formula & symmetry & case & functional & remark & ¹⁷O Fermi contact term [MHz] & anisotropic ¹⁷O hyperfine coupling constant b (A∥ = a + 2b) [MHz] & Voronoi spin population of the atom [electrons] \\
\hline
monoclinic HfO2 & P21/c & C on O's site next to Mg on Hf's site, charge 0, spin 1, on the O site with 3 Hf at a mean 2.08 Å, about C1 symmetry, nucleus: O with 3 Hf at 2.02 to 2.11 Å, 2.73 Å from the atom with the most spin & PBEsol on HSE06 geometries & the ground state is unsure & -7.52 & -3.37 & 0.048 \\